First-principles data

* AlN, chromium replacing aluminum (Cr_{Al}), charge -1, spin 2, about C3v symmetry, nucleus: N with 3 Al at 1.83 to 1.85 Å and 1 Cr at 2.07 Å, 2.07 Å from the atom with the most spin, mean of 3 alike: HSE06 isotropic ¹⁴N hfcc -0.48 MHz, axial part b of the ¹⁴N hyperfine interaction (A∥ = a_iso + 2b) -0.37 MHz, ¹⁴N quadrupole coupling constant e²qQ/h 0.42 MHz, quadrupole asymmetry parameter 0.27, ∫(ρ↑ − ρ↓) dV over the atom's Voronoi cell 0.053 electrons, spin-up minus spin-down s occupation in the atom's PAW sphere -0.001 electrons
* h-BN, magnesium replacing boron (Mg_{B}), at the measured lattice, charge +1, spin 1, about C3v symmetry, nucleus: N with 2 B at 1.43 Å and 1 Mg at 1.99 Å, with the most spin, mean of 3 alike: HSE06 isotropic ¹⁴N hfcc 23.9 MHz, axial part b of the ¹⁴N hyperfine interaction (A∥ = a_iso + 2b) 14.1 MHz, ¹⁴N quadrupole coupling constant e²qQ/h 2.92 MHz, quadrupole asymmetry parameter 0.48, ∫(ρ↑ − ρ↓) dV over the atom's Voronoi cell 0.544 electrons, spin-up minus spin-down s occupation in the atom's PAW sphere 0.024 electrons
* GaN, phosphorus–iron defect pair (P_{N}–Fe_{Ga}), charge 0, spin 5/2, about C3v symmetry, nucleus: N with 3 Ga at 1.94 Å and 1 Fe at 1.95 Å, 1.95 Å from the atom with the most spin, mean of 3 alike: HSE06 isotropic ¹⁴N hfcc 4.33 MHz, axial part b of the ¹⁴N hyperfine interaction (A∥ = a_iso + 2b) 0.88 MHz, ¹⁴N quadrupole coupling constant e²qQ/h -1.18 MHz, quadrupole asymmetry parameter 0.27, ∫(ρ↑ − ρ↓) dV over the atom's Voronoi cell 0.164 electrons, spin-up minus spin-down s occupation in the atom's PAW sphere 0.008 electrons